Calculated properties

Q: What does HSEsol give for Ag4LaY in F-43m, No. 216?
A: The lowest zone-center optical phonon frequency (negative if imaginary) is 66.32 cm^-1.

Q: What does DFT-PBEsol give for YZrBi in P4/nmm, No. 129?
A: The lowest zone-center optical phonon frequency (negative if imaginary) is 66.85 cm^-1.

Q: What does PET-OMAD-S (machine-learned potential) give for BaCd2AgSi in I4mm, No. 107?
A: The lowest zone-center optical phonon frequency (negative if imaginary) is 80.98 cm^-1.

Q: What does DFT-PBEsol give for MgCdO2 in R-3m, No. 166?
A: The lowest zone-center optical phonon frequency (negative if imaginary) is 156.8 cm^-1, the mean κ_lat (T = 300 K) is 7.765 W/mK, the in-plane (⊥ c) lattice thermal conductivity at room temperature is 8.107 W/mK, the lattice thermal conductivity in the c direction at room temperature is 7.079 W/mK and the directionally averaged lattice thermal conductivity at room temperature without isotope scattering is 7.963 W/mK.